DFT results

| Formula | Space group | System | Functional | Remark | Result |
|---|---|---|---|---|---|
| reaction Zr(CH3O)(MeCp)2* → Zr(CH3O)(MeCp)* + (MeCp)* on Al-terminated D023-ZrAl3(110) | - | - | harmonic transition-state theory on r2SCAN+rVV10//rev-vdW-DF2 | the same calculation in rev-vdW-DF2 missed its lab check on barriers; the barrier may be far too high, as the path may not begin at the reactant's lowest pose; no saddle was found on the path | base-10 logarithm of the forward reaction rate constant in s⁻¹ at 200 °C 8.2; base-10 logarithm of the forward reaction rate constant in s⁻¹ at 300 °C 9.3; base-10 logarithm of the forward reaction rate constant in s⁻¹ at 400 °C 10.1; common logarithm of the rate constant of the back reaction in s⁻¹ per site, at 300 °C and unit coverages 5.5 |
| HfO2 | No. 29 | polar o-phase (b < c < a setting), uniaxial tensile stress along [010], lateral stresses relaxed | r2SCAN meta-GGA | - | transverse strain along [100] at 15% tensile strain -4.5 %; transverse strain along [100] at 16.2% tensile strain -4.8 %; transverse strain along [100] at 17.5% tensile strain -5.0 % |
| silanol-terminated SiO2 (α-cristobalite, (101) face) with 4.9 single ≡Si–OH sites per nm² | - | O atom (in C4H10InO3; bonded to 2 O) of the adsorbed product of the step O-InEt2* + O3 → O-InEt(OOOEt)* (earlier: InEt3 binds at O-H and loses Et as C2H6), adsorbed at an areal density of 0.61/nm² | r2SCAN+rVV10 | the product may have lower forms | shortest O–O bond length 1.43 Å; maximum O–O bond length 1.45 Å; height above the topmost non-hydrogen atom of the adsorbate-free surface 2.4 Å |
| clean β-Ga2O3 (010) surface | - | ordered monolayer of the alcohol C12H26O (R-OH → RO* + H*, R = dodecyl, H* on a surface anion), 1.46 molecules/nm², 1 per cell | rev-vdW-DF2 | this kind of calculation missed its lab check; such tilts were far too large; includes a rearrangement of the surface | inclination of the molecular tails to the surface normal 77 deg |